Simulation summary

HSE06 run on diamond cubic Si (Fd-3m, no. 227), complex of a substitutional Zn dopant and a substitutional Zn dopant (ZnSi–ZnSi), charge 0, spin 1, about D3d symmetry, nucleus: Si with 4 Si at 2.36 Å, 2.36 Å from the atom with the most spin, mean of 6 alike (remark: the ground state is unsure; probably depends on the cell's size) finished: N↑ − N↓ in the atom's Voronoi cell = 0.010 electrons, net p-electron spin within the atom's projector augmented-wave sphere = 0.003 electrons, atomic d spin population ρd (PAW sphere) = 0.001 electrons
r2SCAN on HSE06 geometries run on 4H-SiC, complex of a Ti atom occupying a Si lattice site and a Si monovacancy (TiSi–VSi), 4H polytype, charge -2, spin 1, on the hexagonal site of Si and the quasi-cubic site of Si, about Cs symmetry, nucleus: Si with 4 C at 1.84 to 1.91 Å, 3.65 Å from the atom with the most spin finished: N↑ − N↓ in the atom's Voronoi cell = 0.000 electrons
DD-PBE0 on HSE06 geometries run on monoclinic HfO2 (P21/c), Ni on Hf's site, charge -2, spin 1, about C1 symmetry, nucleus: Ni with 4 O at 1.97 to 2.20 Å, part of the defect and with the most spin finished: N↑ − N↓ in the atom's Voronoi cell = 1.752 electrons